{"formula": "hexagonal La2O3", "sg": "P-3m1", "case": "Hf on La's site next to a vacancy of La, charge -3, spin 1/2, about C1 symmetry, nucleus: La with 7 O at 2.39 to 2.74 Å, 3.88 Å from the atom with the most spin", "xc": "DD-PBE0 on HSE06 geometries", "remark": "not fully relaxed; probably depends on the cell's size; the isotropic part lacks core polarization", "isotropic ¹³⁹La hyperfine coupling a [MHz]": 4.68, "axial ¹³⁹La hyperfine coupling b (A∥ = a + 2b) [MHz]": 7.76}